{"compound": "Zr3N", "space_group": "R-3c", "method": "DFT-r2SCAN", "ε″ (interband, 0.5 eV)": 43, "ε″ (interband, 0.75 eV)": 31, "ε″ (interband, 1 eV)": 27, "ε″ (interband, 1.25 eV)": 30, "ε″ (interband, 1.5 eV)": 24, "ε″ (interband, 2 eV)": 21}